Crystal; Space group; System; Theory; Remark; Result
tungsten silicide; I4/mmm; W diffusion via vacancies, self-diffusion; optB86b-vdW on r2SCAN geometries; "not checked against measurements; a structure wasn't relaxed in its final electronic state; activation energies built on it missed their lab check"; "migration barrier within the (001) plane 6.66 eV; upper bound on the migration barrier for three-dimensional diffusion 9.53 eV"
the reaction cyclo[C(CC)CHCH(O)CHCH]* → CHCHCH(O)CHCCC* on Ru(10-11); -; -; harmonic transition-state theory on rev-vdW-DF2; this method missed its lab check on barriers; "log10 of the forward rate constant in s⁻¹ at 200 °C 2.6; log10 of the forward rate constant in s⁻¹ at 300 °C 4.6; log10 of the forward rate constant in s⁻¹ at 400 °C 5.9; lg(k_rev/s⁻¹) at 300 °C 6.9"
the gas-phase reaction Mn(nacnac)2 → Mn(nacnac) + nacnac; -; nacnac: N,N'-dimethyl-2,4-pentanediiminato; ωB97M(2)//PBE0-D3(BJ); not checked against measurements; DH_298 (bond dissociation enthalpy) 406.0 kJ mol⁻¹
WCl5; C2/m; -; RPBE//rev-vdW-DF2; "open d shells are described poorly without a U; only collinear orders in a small cell were searched"; "net magnetic moment per f.u. 0.67 μB; maximum atomic magnetic moment μ_max 0.72 μB"
diamond cubic Si; Fd-3m; B migration by the interstitial mechanism, path: the lowest for long-range travel, charge +1; HSE06 hybrid DFT; "a rival form or path lies close; the same calculation in r2SCAN missed its lab check"; "migration volume (positive if pressure raises the barrier) 15.9 Å³; ∂E_m/∂ε_biax in the (001) plane, tensile strain positive -122 meV/%; smallest signed change in migration barrier per unit tensile strain over all orientations, uniaxial stress along [110] -82 meV/%; maximum strain derivative of the migration barrier over orientations, uniaxial stress along [110] (tensile strain positive) -32 meV/%"
bare Ge(100), with buckled dimers (p(2×2)); -; recoil ejection of Ge from the surface, kick 25° from the outward normal at a random open azimuth to the Ge atom, which has 3 Ge-Ge bonds to the surface and is outermost, 1.28 nm² cell at 0 K, one trajectory after a recoil of 6.147 eV; r2SCAN molecular dynamics; -; "force on Ge at 14.36 fs (positive back toward the surface) 2.42 eV/Å; force on Ge at 32.57 fs (positive back toward the surface) 2.99 eV/Å; force on Ge at 52.31 fs (positive back toward the surface) 1.96 eV/Å; force on Ge at 81.89 fs (positive back toward the surface) 1.09 eV/Å; force on Ge at 118.94 fs (positive back toward the surface) 0.66 eV/Å; force on Ge at 172.85 fs (positive back toward the surface) 0.29 eV/Å"
GaP(001) 2×2 surface under H coverage; -; "reaction Ga(CH3)3(g) + H* → Ga(CH3)2* + CH4(g) (exchange with a surface group; the molecule's C atom bonds to the surface group's H atom, and the rest of the molecule stays on the surface) at a surface P atom, one H on each dimer, 1.18 nm² cell"; RPBE//r2SCAN+rVV10; not checked against measurements; "surface reaction barrier from the adsorbed reactant, E_act 1.03 eV; ΔE_TS with reactants at infinite separation as reference 1.13 eV; energy barrier of the reverse surface reaction, from adsorbed products 1.38 eV; overall energy barrier including desorption (largest rise from any state to a later one) 1.13 eV"
gas-phase reaction Al(N(CH3)2)2(acac) → Al(N(CH3)2)(acac) + N(CH3)2; -; acac: acetylacetonate; r2SCAN-D4//PBE0-D3(BJ); not checked against measurements; ΔH_r(T = 298 K) 338.4 kJ mol⁻¹
am-Ga2O3; -; Ga atom (bonded to 5 O at 1.90 to 1.98 Å), defect-free, quenched sample 4; LAK on r2SCAN geometries; "such values missed their lab check; a learned potential made the glass"; ⁷¹Ga QCC (C_Q) 31.1 MHz
SiCl3F(ads) → SiCl2F(ads) + Cl(ads) on Si-terminated tetragonal MoSi2(112); -; -; harmonic transition-state theory on RPBE//rev-vdW-DF2; -; "log10(k_rev/s⁻¹) at 300 °C, per site at unit coverages -5.7; log10 of the reactive sticking coefficient at 300 °C -12.8"
CH3CH2CH(ads) → CH3CH2C(ads) + H(ads) on the Ir(111) surface; -; -; r2SCAN+rVV10//rev-vdW-DF2; "the same calculation in rev-vdW-DF2 missed its lab check; the saddle is mainly another motion than the bond's breaking"; activation barrier relative to the adsorbed reactant 0.07 eV
gas-phase ion-pair formation e⁻ + AlCl2(OEt) → AlCl(OEt)⁺ + Cl⁻ + e⁻; -; -; ωB97M-V//ωB97X-D3(BJ); not checked against measurements; 0 K thermochemical threshold energy 8.59 eV
low-density amorphous structure of InGaZnO4 at 5.53 grams per cubic centimetre; -; In atom (bonded to 6 O at 2.12 to 2.22 Å), defect-free, quenched sample 6; r2SCAN with semicore states; "such values missed their lab check, which had only other elements; a learned potential made the glass"; quadrupole coupling constant C_Q of ¹¹⁵In 146 MHz
free-standing ZrO2 slab (parent phase: tetragonal P42/nmc, orientation: (112), cation layers: 3); -; indexed on a 3.6 × 3.6 × 5.2 Å cell, bare, held to its symmetry; r2SCAN+rVV10; "not checked against measurements; keeps its phase only while its symmetry is held; the k-mesh can miss a band edge"; electron affinity E_vac − E_C (bulk E_C, avg. of both faces) 1.89 eV
gas-phase reaction Bi(SiH3)3 → Bi(SiH3)2 + SiH3; -; -; PBE0-D3(BJ); -; "Bi-L bond length in the reactant (L = leaving ligand, bound through Si) 2.650 angstrom; summed Wiberg-Mayer bond order to the departing ligand 0.99; relaxed force constant of the cleaved bond, before cleavage 125 N/m; net charge on the dissociating ligand in the undissociated reactant from Bader analysis 0.02 e; D_e (frozen fragment geometries) 242 kJ mol⁻¹"
reaction Al(EtCp)I* → Al(EtCp)* + I* on Al/Co-terminated CoAl(110); -; -; rev-vdW-DF2; an earlier saddle may be higher; "r(Al···I) of the scissile bond in the transition structure 4.21 angstrom; magnitude of the TS imaginary frequency with the slab atoms held fixed 25 cm^-1; zero-point energy contribution to the forward activation barrier -0.02 eV"
amorphous In2O3; -; "O atom (neighbours In at 2.12 Å (which has 5 O), In at 2.22 Å (5 O), In at 2.24 Å (5 O), In at 2.50 Å (6 O); 3.56 Å from the defect) at an O vacancy holding one H (charge 0; as H on metal; the missing O was bonded to 3 In; nearest metals In at 2.1 Å, In at 2.5 Å, In at 2.5 Å, In at 3.3 Å and In at 3.6 Å)"; HSE06 on r2SCAN geometries; "a learned potential made the glass; it may ionize in a larger cell; this form is never the stable one in HSE06"; "spin-up minus spin-down s-electron count in the atomic PAW sphere 0.005 electrons; p-electron spin moment of the atom within its PAW sphere 0.044 electrons"
reaction 2 MoOF4(g) + 3/2 N2H4(g) → Mo(s) + MoO2F2(g) + 3/2 N2(g) + 6 HF(g); -; -; CCSD(T) with measured sublimation enthalpies; -; reaction enthalpy ΔH at T = 298 K -1.64 eV
polar Pca2₁ ZrO2 with cation-site fractions of 6.25% Ga and 6.25% Ta; -; stress-free, one quasi-random Zr28Ga2Ta2O64 cell; r2SCAN+rVV10; -; "ε_r^S (static, mean) 26.0; static relative permittivity ε_r along the long axis a at constant strain 21.0; static dielectric constant along b at fixed strain 28.1; ε_c at fixed strain (static, polar axis) 29.0"
amorphous In-Ga-Zn oxide (In:Ga:Zn = 1:1:2); -; "O atom (bonded to 3 In and 1 Zn; to 2 In and 2 Zn without the defect; 2.97 Å from the defect) at an O vacancy (charge 0; the missing O was bonded to 1 In, 1 Ga and 2 Zn; nearest metals Ga at 1.7 Å, Zn at 1.7 Å, In at 1.8 Å, Zn at 2.3 Å and In at 3.4 Å)"; LAK on r2SCAN geometries; "such values missed their lab check; a learned potential made the glass"; C_Q (e²qQ/h) of ¹⁷O 2.29 MHz
amorphous mixed oxide of indium, gallium and zinc in the atomic proportions 4:1:1; -; "Zn atom (bonded to 5 O; 2.70 Å from the defect) at an O vacancy (charge +2; the missing O was bonded to 3 In and 1 Zn; nearest metals In at 2.3 Å, In at 2.4 Å, In at 2.4 Å, Zn at 2.7 Å and Ga at 3.6 Å)"; r2SCAN meta-GGA; "such values missed their lab check; a learned potential made the glass; includes a lasting rearrangement of the glass"; "⁶⁷Zn quadrupolar coupling constant C_Q -26.3 MHz; asymmetry η_Q of the quadrupole coupling tensor 0.33"
the Si vacancy on Si-terminated W5Si3-type W5Si3(101); -; top atoms shifted to the lowest form found in the cut's own cell; RPBE; "the same calculation in r2SCAN missed its lab check on pure metals' adatoms; a lower path may exist; a lower form of the defect may exist; uses lower magnetic states in which it wasn't relaxed"; "barrier height for migration crosswise to [-1-11] 2.21 eV; diffusion activation energy normal to [-1-11], including the defect formation energy, for the stoichiometric crystal at 300 °C 2.72 eV"
quartz (silicon dioxide); P3221; B_{Si}-Ge_{Si} complex, charge -1, atom: Ge with 4 O at 1.71 to 1.76 Å, part of the defect; HSE06 ΔSCF on r2SCAN geometries; such values missed their lab check; Ge 2p core-level shift with respect to Ge_Si in the 0 charge state -1.23 eV
Ta2O5 in non-crystalline form; -; reaction Ta-O + H2 → Ta-H + H-O of one molecule with one Ta-O bond, at one 1.95 Å bond picked as typical, with the attacked Ta bonded to 6 O, and the leaving O to 2 Ta at an angle of 145° to the bond; r2SCAN+rVV10; "not checked against measurements; a learned potential made the glass; the search is unsure in glasses with a metal"; energy of the pre-reaction complex relative to the gas-phase molecule and the bare glass 0.79 eV